1. Nb3CN2 (P-62m): TM atomic volume 11.0 Å^3/atom
2. Sc5AgSe8 (F-43m): SCAN+rVV10 atomic volume 25.0 Å^3/atom